{"formula": "gas-phase protolysis Ir(acac)3 + CH3OH → Ir(CH3O)(acac)2 + Hacac", "case": "Hacac: acetylacetone (enol), acac: acetylacetonate", "xc": "ωB97X-D3(BJ)", "Ir-O distance (reacting bond in the first reactant) [Å]": 2.01, "Ir-O Mayer bond order (reacting bond in the first reactant)": 1.12, "Hirshfeld charge on the Ir in the first reactant [e]": 0.36, "H-O distance (reacting bond in the second reactant) [Å]": 0.96, "H-O Mayer bond order (reacting bond in the second reactant)": 0.98}
{"formula": "product complex of the gas-phase ligand exchange Ir(hfac)(CO)2 + SiH2Cl2 → IrCl(CO)2 + SiH2ClOC(CF3)(CHC(CF3)(O))", "case": "singlet; hfac: hexafluoroacetylacetonate", "xc": "ωB97X-D3(BJ)", "Ir-O distance (bond that the reaction breaks) [Å]": 3.81, "Ir-O Mayer bond order (bond that the reaction breaks)": 0.00, "Si-Cl distance (bond that the reaction breaks) [Å]": 2.71, "Si-Cl Mayer bond order (bond that the reaction breaks)": 0.33, "Ir-Cl distance (bond that the reaction forms) [Å]": 2.36, "Ir-Cl Mayer bond order (bond that the reaction forms)": 0.55}
{"formula": "the transition state of the gas-phase ligand exchange Ir(acac)(cod) + Al(CH3)3 → Ir(CH3)(cod) + Al(acac)(CH3)2", "case": "singlet path, step 1 of 2; acac: acetylacetonate, cod: 1,5-cyclooctadiene", "xc": "ωB97X-D3(BJ)", "Ir-O distance (bond that the reaction breaks) [Å]": 2.09, "Ir-O Mayer bond order (bond that the reaction breaks)": 0.57, "Al-C distance (bond that the reaction breaks) [Å]": 1.99, "Al-C Mayer bond order (bond that the reaction breaks)": 0.95, "Ir-C distance (bond that the reaction forms) [Å]": 2.93, "Ir-C Mayer bond order (bond that the reaction forms)": 0.16}